Computed values

monoclinic Rb2NbO3 (space group C2/m, #12) / DFT (r2SCAN) / density: 3.85 g/cm³ / cohesive energy: 4.90 eV/atom
SrScZr2N4 (space group R-3m) / DFT (r2SCAN) / density: 5.90 g/cm³ / cohesive energy: 6.37 eV/atom / states at Fermi level: 0.174 per eV per atom
cubic SrO2 (space group Pa-3, #205) / DFT (r2SCAN) / density: 4.17 g/cm³ / cohesive energy: 4.46 eV/atom; vs expt.: SrO2 (tetragonal, I4/mmm): density 4.71 g/cm³ (X-ray density)
rhombohedral Ti5C4O2 (space group R-3m, #166) / DFT (r2SCAN) / density: 4.49 g/cm³ / energy above competing phases: 98 meV/atom / cohesive energy: 6.97 eV/atom / states at Fermi level: 0.10 per eV per atom
orthorhombic RbPrF4 (space group Pnma, #62) / r²SCAN+rVV10 / density: 5.21 g/cm³ / energy above competing phases: -35 meV/atom
monoclinic Pb18PdZr5Ti12O54 (space group Pm, #6) / DFT (r2SCAN) / density: 7.89 g/cm³ / energy above competing phases: 29 meV/atom / cohesive energy: 5.72 eV/atom
orthorhombic YAlSi (space group Cmcm, #63) / DFT (r2SCAN) / density: 4.06 g/cm³ / energy above competing phases: 5 meV/atom / states at Fermi level: 0.28 per eV per atom
rhombohedral MgO (space group R-3m, #166) / DFT (r2SCAN) / density: 3.59 g/cm³ / energy above competing phases: 47 meV/atom / cohesive energy: 5.20 eV/atom; vs expt.: MgO (Fm-3m): cohesive energy 1000 kJ/mol (enthalpy of atomization); MgO (rock salt, Fm-3m): density 3.579 g/cm³ (293 K, bulk density)
cubic BaSrHfSnO6 (space group F-43m, #216) / DFT (r2SCAN) / density: 7.33 g/cm³ / energy above competing phases: 19 meV/atom / cohesive energy: 6.10 eV/atom
orthorhombic V3Ni10Cu5Pb2 (space group Pmm2, #25) / DFT (r2SCAN) / density: 9.30 g/cm³ / energy above competing phases: 58 meV/atom / cohesive energy: 4.36 eV/atom / states at Fermi level: 0.57 per eV per atom
monoclinic SrWO4 (space group P2_1/c, #14) / DFT (r2SCAN) / density: 5.92 g/cm³ / energy above competing phases: 65 meV/atom / cohesive energy: 6.35 eV/atom; vs expt.: SrWO4 (tetragonal, I41/a): density 6.372 g/cm³ (X-ray)
tetragonal NbTe4 (space group P4/ncc, #130) / r²SCAN+rVV10 / density: 6.75 g/cm³ / energy above competing phases: -28 meV/atom / cohesive energy: 3.74 eV/atom / states at Fermi level: 0.15 per eV per atom
monoclinic TlCu6Pd25S14 (space group Cm, #8) / DFT (r2SCAN) / density: 8.50 g/cm³ / cohesive energy: 3.99 eV/atom / states at Fermi level: 0.343 per eV per atom
orthorhombic ScMgGe2 (space group Cmcm, #63) / DFT (r2SCAN) / density: 4.56 g/cm³ / energy above competing phases: 189 meV/atom / cohesive energy: 3.76 eV/atom / states at Fermi level: 0.34 per eV per atom
tetragonal Cs16Ag7In8BrCl48 (space group I4/mmm, #139) / HSEsol / density: 4.03 g/cm³ / energy above competing phases: 16 meV/atom
orthorhombic La3SbN (space group Pnma, #62) / DFT (r2SCAN) / density: 6.70 g/cm³ / cohesive energy: 5.06 eV/atom / states at Fermi level: 0.43 per eV per atom